Calculated properties

Si(110) covered with hydrogen except at the reacting site, band of the antisymmetric deformation of GeH3 bonded to Si (mixed with the antisymmetric deformation of GeH3 bonded to Ge; 2 modes per cell) at the reacting site after the step Ge2H6(g) → GeH3* + GeH3* (at two bonded surface atoms (bare Si and bare Ge)), 1.3 nm² cell; DFT (PBEsol) (remark: not checked against measurements; the product may have lower forms); per-cell infrared absorption intensity for light polarized normal to the surface: 3.6 km/mol
(101)-oriented alpha-cristobalite SiO$_{2}$ with 4.9 Q3 Si-OH surface sites per nm², band of the Si-O stretch of OH bonded to Si (mixed with the bend of OH bonded to Si; the lower in wavenumber of 2 such; one mode per cell) at the reacting site before the step O-HfCl2(OH)* + H2O → O-HfCl(OH)2* + HCl (earlier: HfCl4 binds at O-H and loses Cl as HCl, then H2O replaces the grafted group's Cl with OH, releasing HCl), 1.6 nm² cell; r2SCAN+rVV10 (remark: not checked against measurements); per-cell infrared absorption intensity for light polarized normal to the surface: 48 km/mol